DFT results

α-AlF$_{3}$(01$\bar{1}$2) with one extra AlF$_{3}$ formula unit, reaction Al(SCH3)3* → Al(SCH3)3(g) at the added Al atom (originally bonded to 5 F), surface area of 1.92 nm² per cell; rev-vdW-DF2//r2SCAN+rVV10 (remark: not checked against measurements); desorption energy of the etch product: 3.23 eV